First-principles data

1. Si (P2$_1$/m, no. 11), C$_\text{Si}$ (site 6 of 9), 1 in 36: r²SCAN ΔE$_{sub}$ 1.6 eV
2. GaVO$_3$ (Cmcm, no. 63), (110) slab, 9.0 Å film: r²SCAN (remark: not the ground state; doubtful: the cell's symmetry or starting geometry may have kept it from a lower structure) ionisation energy 5.4 eV
3. Ge2Bi2STe4 (R3m), neutral Bi-on-Ge antisite (next to 3 S), 36-atom cell: rVV10 calculated max. energy gap near E$_F$ 0.414 eV, calculated highest occupied to lowest unoccupied eigenvalue gap 0.000 eV
4. Nb$_6$Mg$_3$O$_{11}$ (P$\bar{3}$m1, no. 164), Mo$_\text{Nb}$, 1 in 12: r²SCAN lattice parameter a 6.040 Å, c lattice constant 7.452 Å, average nearest-neighbor distance at the 5-coordinate dopant site 2.135 Å, ΔV/V (per-atom volumes) -0.461 %
5. CdZr (P4/nmm, no. 129), Cd$_\text{Zr}^{0}$, 36-atom cell: PBEsol average DOS within approximately ±0.4 eV of the Fermi level 0.715 states/eV per atom
6. Ca2CdAsBi (Cmc21): N12 volume 27 Å³ per atom
7. InCuPdTi (F$\bar{4}$3m, no. 216): LDA (remark: doubtful: it includes the strain energy of another functional's geometry) formation energy per atom -0.4 eV/atom
8. GaInAu$_3$Sb, (100) slab, about 8 Å thick (on the ordered crystal's own axes): SG4 vacuum work function 4.2 eV